Within vdW-DF3-opt2, CaAuGa3 (I4mm) is found to have an electronic DOS in a window of about ±0.2 eV centered on the Fermi energy of 0.363 states/eV per atom.